Computed values

- bare AlN(10-10) surface, surface Al atom (bonded to 3 N, and to Co of the adsorbate; level with the adsorbate-free surface's top heavy atom) beside intact adsorbed CoCp(CO)2, adsorbed at an areal density of 1.08/nm²: r2SCAN ΔSCF on r2SCAN+rVV10 geometries (remark: its lab check passed, but had no case like this; its calibration, in a metal, may not carry over) core-level Al 2p3/2 binding energy (from the vacuum level of the adsorbate-free surface, calibrated to one measured line) 77.79 eV
- bare α-Al2O3(0001), surface Al atom (bonded to 3 O, and to Cl of the adsorbate; 0.5 Å above the adsorbate-free surface's top heavy atom) beside reacted SiMe2Cl2 (split into C2H6ClSi (on O) and Cl (on Al)), coverage 0.73 per nm²: r2SCAN ΔSCF on r2SCAN+rVV10 geometries (remark: its lab check passed, but had no case like this; its calibration, in a metal, may not carry over; other products may be lower) core-level Al 2p3/2 binding energy (from the vacuum level of the adsorbate-free surface, calibrated to one measured line) 77.92 eV